compound; space group; system; functional; remark; result
K2Pb2Ge2O7; P-3; (10-10) surface, 15.0 Å film; MS0; doubtful: it includes the strain energy of another functional's geometry; surface energy 0.62 J m⁻²
(110)-oriented B2 KF surface; -; film thickness 6.7 Å; DFT-LDA; -; electron affinity χ 1.00 eV
RhAl3S6; R-3; -; rev-vdW-DF2; -; orientationally averaged effective hole mass (harmonic average) 2.300 mₑ
ZrI2Cl; Amm2; -; HSE06+D3(BJ); -; theoretical energy separation between the highest filled and lowest empty states 0.901 eV
(010)-oriented PtSn2 surface; P2_1/c; film thickness 9.9 Å; HISS; doubtful: it includes the strain energy of another functional's geometry; surface energy 0.90 J m⁻²
LaGe; Pnma; substitutional gallium on the germanium site, dopant: Ga, 12.5%; r2SCAN meta-GGA; -; "cell length a 8.530 angstrom; length of lattice vector b 4.152 angstrom; lattice parameter c 6.123 angstrom; ⟨d⟩ from the doped site to its 2 NNs 2.643 angstrom; lattice volume change on a per-atom basis 0.365 %"
(010)-oriented UMoC2 surface; Pnma; film thickness 7.9 Å; SCAN+rVV10; doubtful: it includes the strain energy of another functional's geometry; surface energy 3.32 J m⁻²
ordered Sc0.75Ga0.25N; Cmmm; -; r2SCAN meta-GGA; -; "cell length a 6.233 angstrom; length of lattice vector b 8.995 angstrom; lattice parameter c 3.142 angstrom"